Simulation summary

| compound | symmetry | case | theory | remark | formation energy per atom [eV per atom] | lab value |
|---|---|---|---|---|---|---|
| Ru2Ga2Ge | P-3m1 | - | AM05 | doubtful: it includes the strain energy of another functional's geometry | -0.21 | - |
| RuAl₃ | P6₃/mmc | - | HSE06 hybrid DFT | doubtful: it includes the strain energy of another functional's geometry | -0.67 | - |
| Y₂TiMoCSi₂ | P1 | - | HSE06 hybrid DFT | doubtful: it includes the strain energy of another functional's geometry | -0.72 | - |
| Ca2Co2O5 | P4/mmm | - | r2SCAN meta-GGA | not the ground state | -2.00 | - |
| AgAu₂AsTe₄ | I-42m | - | DFT (PBEsol) | - | 0.06 | - |
| MoW₃Co₈ | P-4m2 | - | r2SCAN meta-GGA | - | 0.08 | - |
| hexagonal NiSe | P63/mmc | - | PET-OMat-S (machine-learned potential) | - | -0.23 | NiSe (phase not stated): formation enthalpy -14.1 kcal/mol, or -0.306 eV/atom (298 K) |
| Ba₂Pt₆Si | C2/m | - | DFT (PBEsol) | - | -0.58 | - |
| L12 Ni₃Fe | - | - | DFT (PBEsol) | - | -0.08 | - |
| IrAl₇ | Fm-3m | - | RPA@PBEsol | doubtful: it includes the strain energy of another functional's geometry | -0.21 | - |
| C₆H₄BCl₃N₂Te | C2/m | - | r2SCAN+D3(BJ)+SOC | - | -0.26 | - |
| ZrIr₃Ge₂Si₂ | Pm | - | r2SCAN+rVV10 | - | -0.44 | - |
| monoclinic CoGe | C2/m | - | HSE06 hybrid DFT | - | 0.06 | - |
| Ga₅Al₃As₈ | R3m | ordered R3m structure with 12% unlike-atom pairs | MS0 | doubtful: it includes the strain energy of another functional's geometry | -0.47 | - |
| ZnGeO3 | Amm2 | - | SOGGA | - | -1.56 | - |
| Cs₂TaBr₆ | Fm-3m | - | HSE06 hybrid DFT | - | -1.49 | - |
| BeHgMgS3 | Imm2 | - | MACE-MPA-0 (machine-learned potential) | - | -0.79 | - |
| InGa₅AsSb₅ | P3m1 | - | DFT (PBEsol) | - | -0.13 | - |
| Ba2Au2Te2Se | C2/m | - | DFT (PBEsol) | - | -1.03 | - |
| MgCdGe₂As₄ | P1 | - | DFT-LDA | doubtful: it includes the strain energy of another functional's geometry | -0.13 | - |
| Mg₃Sc₂Co₂ | C2/m | - | MACE-MPA-0 (machine-learned potential) | - | -0.12 | - |
| EuNiPb₃ | I4mm | - | BEEF-vdW | doubtful: it includes the strain energy of another functional's geometry | -0.14 | - |
| K2CdSiS4 | I-42m | - | DFT-LDA | doubtful: it includes the strain energy of another functional's geometry | -0.95 | - |
| CsRbMgH₄ | Cmcm | - | DFT (PBEsol) | - | -0.27 | - |